Computed values

1. HfNb5WN7 (space group I4mm): MACE-MPA-0 (machine-learned potential) shear modulus (Hill average) 109.1 GPa, Young's modulus (Hill average) 293.1 GPa, elastic constant C11 482.4 GPa, elastic constant C12 323.5 GPa, elastic constant C13 200.6 GPa, elastic constant C33 435.1 GPa